DFT results

Formula & Case & Functional & Remark & Result \\
\hline
the reaction Ru(C2H5)Cp(CO)2* → Ru(cyclo[CCHCHCHCH])(C2H5)(CO)2* + H* on Ru(10-15) precovered with 11.8 H per nm² & 1.69 nm² cell & RPBE//rev-vdW-DF2 & only an estimate, as no saddle converged; it binds differently on the clean surface & energy of the transition state less that on the clean surface, both relative to the gas 1.70 eV \\
bare (110) face of GaAs & N atom (in N2, which has no bond to the surface; bonded to N; one of 2 alike) of reacted N2O (split into N2 (with no bond to the surface) and O (on Ga)), surface coverage 0.74 nm⁻² & HSE06 ΔSCF on r2SCAN+rVV10 geometries & not checked against measurements; other products may be lower; less sure, as electrons probably drifted into a level that the hole pulls down; a charge-transfer final state, so the main line may lie higher & core-level N 1s binding-energy shift (relative to N bonded to N in gaseous N2O) -2.01 eV \\
amorphous InGaZnO$_4$ with a low mass density of 5.24 g cm⁻³ & In atom (with a share of the trapped electrons; neighbours O at 2.10, 2.25, 2.26 and 2.30 Å; nearest metal In at 2.74 Å; 1.98 Å from the defect) at an O vacancy with one H 3.9 Å away (charge -1; as H on metal; the missing O was bonded to 2 In and 1 Ga; the metals nearest to the vacant site are In at 1.6 Å, In at 2.0 Å, In at 2.9 Å, In at 3.5 Å and Ga at 3.5 Å) & LAK on r2SCAN geometries & such values missed their lab check, which had only other elements; a learned potential made the glass; metals trap two of the electrons, and in HSE06 such forms are almost never as stable as charge +1 & quadrupole coupling C_Q of ¹¹⁵In -383 MHz; field-gradient asymmetry η 0.32 \\
wurtzite aluminium nitride & Re dopant on an Al site, total spin moment of 1 μB in the +3 charge state and 2 μB in the +2 charge state & HSE06 & such values missed their lab check & relaxation energy (charge +3, from the geometry of charge +2) 0.74 eV; Huang Rhys factor (charge +3, from the geometry of charge +2) 12; effective phonon energy (charge +3, along the +3/+2 configuration coordinate) 55 meV; relaxation energy (charge +2, from the geometry of charge +3) 0.77 eV; Huang Rhys factor (charge +2, from the geometry of charge +3) 12; effective phonon energy (charge +2, along the +3/+2 configuration coordinate) 54 meV \\